First-principles data

According to r²SCAN, NbP2(021) surface (Cmc2_1, orthorhombic) has a surface energy per unit area of 1.24 J/m^2.
According to r²SCAN, Ru2LaSi2(001) surface (I4/mmm, tetragonal) (same orientation, cut at a different position) has a surface energy per unit area of 1.46 J/m^2.
At the PBE level, NaCl-type ThP(100) surface shows a surface energy per unit area of 0.87 J/m^2.
At the r²SCAN level, SnPtLiNa(110) surface (F-43m, cubic) shows a surface energy per unit area of 0.44 J/m^2.
According to r²SCAN, the (111) surface of NaPt3P (P4/nmm) has a surface energy per unit area of 1.27 J/m^2.
According to r²SCAN, Au3Pd2Pr(011) surface (Imm2, orthorhombic) has a surface energy per unit area of 1.14 J/m^2.
At the PBE level, D022 Ni3V(110) surface (spin-restricted) shows a surface energy per unit area of 2.67 J/m^2.
At the r²SCAN level, GaNi3Sb(0001) surface (P-6m2, hexagonal) (spin-restricted) shows a surface energy per unit area of 1.57 J/m^2.
At the r²SCAN level, PtRaP(100) surface (P2_1/c, monoclinic) shows a surface energy per unit area of 0.54 J/m^2.
According to r2SCAN+rVV10, the (100) surface of Li3B8N9 (Cm) (remark: may be polar) has a surface energy per unit area of 0.70 J/m^2.
According to r2SCAN+rVV10, BiNbTa2(001) surface (I4/mmm, tetragonal) has a surface energy per unit area of 0.24 J/m^2.
According to r²SCAN, AgPt2Ba2(021) surface (Cmce, orthorhombic) has a surface energy per unit area of 0.62 J/m^2.
According to r2SCAN+rVV10, the (211) surface of NiS2 (C2/c) (no spin) has a surface energy per unit area of 0.77 J/m^2.
At the r²SCAN level, HgMg(110) surface (Pm-3m, cubic) shows a surface energy per unit area of 0.60 J/m^2.
At the r2SCAN+rVV10 level, half-Heusler PbNiHf(111) surface (spin-restricted) shows a surface energy per unit area of 2.00 J/m^2.
According to r²SCAN, RuScGe(11-21) surface (P-62m, hexagonal) has a surface energy per unit area of 1.80 J/m^2.
According to PBE, InPt2Sr2(112) surface (Immm, orthorhombic) has a surface energy per unit area of 0.61 J/m^2.
At the PBE level, fluorite-type BiO2(210) surface shows a surface energy per unit area of 0.14 J/m^2.
At the r2SCAN+rVV10 level, Cd2Br3(11-20) surface (P-3m1, trigonal) shows a surface energy per unit area of 0.04 J/m^2.
At the r2SCAN+rVV10 level, Ge9As(0001) surface (P3m1, trigonal) shows a surface energy per unit area of 0.48 J/m^2.
At the r²SCAN level, the (100) surface of double perovskite Ba2MgWO6 (Fm-3m) shows a surface energy per unit area of 1.30 J/m^2.
At the PBE level, AuNa2(101) surface (I4/mcm, tetragonal) shows a surface energy per unit area of 0.35 J/m^2.
At the r²SCAN level, AlRuY(110) surface (Cmcm, orthorhombic) shows a surface energy per unit area of 1.30 J/m^2.
At the r²SCAN level, Ga2InNi2(01-12) surface (P-3m1, trigonal) (spin-restricted) shows a surface energy per unit area of 1.28 J/m^2.